Simulation summary

With DFT (r2SCAN), we obtain for a Zr substitutional on Nb (Zr_Nb) in TiTaNbMo6 in Fmm2, No. 42 (1-in-4 replacement) an energy of substitution of 0.68 eV. With r²SCAN+D4, we obtain for an I substitutional on S (I_S) (site 2 of 6) in ordered Cd0.375Zn0.625S0.75Te0.25 in P3m1, No. 156 (1-in-18 replacement) an energy of substitution of 1.91 eV. Calculations on a Ge substitutional on Sb (Ge_Sb) in Hf3Ti7Ga3Sb3 in P-62m, No. 189 (1-in-6 replacement) with hybrid DFT (HSE06) yield an energy of substitution of -0.41 eV. Calculations on Pb substituting for Cu in AgCuInGaSe4 in I-4 (1 in 4) with DFT (PBEsol) yield an energy of substitution of 1.14 eV. Calculations on a Ni substitutional on Zn (Ni_Zn) (site 4 of 5) in Sr2CuZn7 in C222, No. 21 (1-in-21 replacement) with vdW-DF-cx (remark: doubtful: it includes the strain energy of another functional's geometry) yield an energy of substitution of 0.24 eV. With SevenNet-0 (machine-learned potential), we obtain for a Cd substitutional on Zn (Cd_Zn) in ScAg2ZnF7 in Imm2, No. 44 (1-in-4 replacement) an energy of substitution of 0.52 eV. With vdW-DF2, we obtain for a Mg substitutional on W (Mg_W) in WRh3 in P63/mmc, No. 194 (1-in-6 replacement) (remark: doubtful: it includes the strain energy of another functional's geometry) an energy of substitution of -0.87 eV. With PET-MAD-S 1.6 (machine-learned potential), we obtain for a Sb substitutional on Si (Sb_Si) (site 4 of 5) in MoSi5C6 in P3m1, No. 156 (1-in-20 replacement) an energy of substitution of 3.77 eV. Calculations on an Al substitutional on Ga (Al_Ga) (site 3 of 4) in ordered In0.2Ga0.8N in Cm, No. 8 (1-in-12 replacement) with DFT (r2SCAN) yield an energy of substitution of -1.91 eV. Calculations on a Zr substitutional on Hf (Zr_Hf) (site 3 of 3) in Hf5TiC6 in P4/mmm, No. 123 (1-in-20 replacement) with r²SCAN+SOC (remark: doubtful: it includes the strain energy of another functional's geometry) yield an energy of substitution of 0.23 eV. With DFT (PBEsol), we obtain for a Co substitutional on Ru (Co_Ru) in Ti4RuNi3 in P4/mmm, No. 123 (1-in-4 replacement) an energy of substitution of 0.52 eV. With DFT (LDA), we obtain for a Ge substitutional on As (Ge_As) in ZnIn2SnAs4 in I-42m, No. 121 (1-in-16 replacement) (remark: doubtful: it includes the strain energy of another functional's geometry) an energy of substitution of 0.93 eV. Calculations on F substituting for O (site 2 of 3) in WPO5 in C2/c (1 in 20) with DFT (r2SCAN) yield an energy of substitution of 1.16 eV. Calculations on a Li substitutional on Cu (Li_Cu) (site 9 of 10) in AgCu19 in P-1, No. 2 (1-in-38 replacement) with BLYP (remark: doubtful: it includes the strain energy of another functional's geometry) yield an energy of substitution of -0.54 eV. With DFT (r2SCAN), we obtain for a Sc substitutional on Zr (Sc_Zr) in ZrRuNiIn in F-43m, No. 216 (1-in-8 replacement) an energy of substitution of -0.12 eV. Calculations on a P substitutional on Se (P_Se) (next to 3 Cu and 1 Hf) in Cu2HfSe2Te in P-1, No. 2 (1-in-8 replacement) with hybrid DFT (HSE06) (remark: doubtful: it includes the strain energy of another functional's geometry) yield an energy of substitution of 2.00 eV. With r²SCAN+D3(BJ), we obtain for a Sb substitutional on Si (Sb_Si) in Ag2ZnSiTe4 in I-42m, No. 121 (1-in-5 replacement) (remark: doubtful: it includes the strain energy of another functional's geometry) an energy of substitution of 0.74 eV. Calculations on a P substitutional on C (P_C) in HfNb2CN2 in I4mm, No. 107 (1-in-5 replacement) with hybrid DFT (HSE06) yield an energy of substitution of 1.58 eV. Calculations on In substituting for Al in Ca2AlGeP in P-1 (1 in 6) with r²SCAN+SOC (remark: doubtful: it includes the strain energy of another functional's geometry) yield an energy of substitution of 0.53 eV. With GAM, we obtain for a Ga substitutional on Sn (Ga_Sn) in Ca3Pd4Sn2 in C2/m, No. 12 (1-in-8 replacement) (remark: doubtful: it includes the strain energy of another functional's geometry) an energy of substitution of 0.08 eV. Calculations on a Bi substitutional on Te (Bi_Te) (site 2 of 3) in Ba2GaTe4 in P21/m, No. 11 (1-in-16 replacement) with DFT (r2SCAN) (remark: doubtful: the k-mesh, or the interpolation on it, may be too coarse) yield an energy of substitution of 2.31 eV. With WC, we obtain for a Na substitutional on Nb (Na_Nb) in NbW2 in Fd-3m, No. 227 (1-in-8 replacement) (remark: doubtful: it includes the strain energy of another functional's geometry) an energy of substitution of 2.70 eV. With hybrid DFT (HSE06), we obtain for Bi substituting for Sb (site 4 of 4) in Ga3Al5As4Sb4 in R3m (1 in 12) an energy of substitution of 0.65 eV. Calculations on a Cd substitutional on Zn (Cd_Zn) in ilmenite-type ZnGeO3 in R-3, No. 148 (1-in-8 replacement) with SOGGA (remark: doubtful: it includes the strain energy of another functional's geometry) yield an energy of substitution of 0.98 eV.